Calculated properties

According to DFT (PBE), ordered Ta0.5Nb0.5C (P4/mmm) has an E_mix (ref. TaC and NbC, both Fm-3m) of -0.613 meV atom⁻¹.